Q: What does PBEsol give for Ta2Nb (10-10) (P-3m1) (16.1 Å film)?
A: The spectral absorptance of the suspended film at a wavelength of 193 nm is 21.71 %.